DFT (LDA) gives Ba2SrO3 in Cmcm an energy of mixing from BaO and SrO in the P63/mmc structure of 14.31 meV/atom.
DFT (LDA) predicts that BaSr2O3 in Cmcm has an energy of mixing from BaO and SrO in the P63/mmc structure of 16.22 meV/atom.